DFT results

crystal & space group & case & method & result \\
\hline
Y3CuO & Cmcm & - & HSE06 & density of states within about 0.4 eV of the Fermi level 0.617 states/eV per atom \\
WMo2SnS8 & P-6m2 & Se substituting for S (site 1 of 4), 1 in 24 & rVV10 & density of states within about 0.4 eV of the Fermi level 0.085 states/eV per atom \\
Ca$_2$YPt$_9$ & C2/m & substitutional strontium impurity at the calcium site, 1 in 6 & r2SCAN & density of states within about 0.4 eV of the Fermi level 0.584 states/eV per atom \\
TaW$_2$MoAs$_6$ & Cm & neutral vacancy on the tungsten sublattice (6-fold site), 30-atom cell & MS-PBEl & density of states within about 0.4 eV of the Fermi level 0.407 states/eV per atom \\
ScHf$_2$B$_6$ & P-31m & - & LDA & density of states within about 0.4 eV of the Fermi level 0.172 states/eV per atom \\
SrCu$_2$SnSb$_2$ & P-3m1 & substitutional tellurium impurity at the antimony site, 1 in 8 & MVS & density of states within about 0.4 eV of the Fermi level 0.187 states/eV per atom \\
Ag$_4$Cu$_4$PO$_5$ & C2 & close pair & LDA & density of states within about 0.4 eV of the Fermi level 0.327 states/eV per atom; net spin moment of the cell 0.000 μB; largest spin moment on one atom 0.000 μB \\
TaPt & P4/nmm & neutral vacancy on the tantalum sublattice, 32-atom cell & r2SCAN+SOC & density of states within about 0.4 eV of the Fermi level 0.533 states/eV per atom \\